| Crystal | Symmetry | Case | Method | min. optical phonon freq. at Γ (imag. as negative) [cm⁻¹] |
|---|---|---|---|---|
| ZrSSe | P21/m | -1.5% biaxial strain in the (100) plane | HSE06+D3 | 68.39 |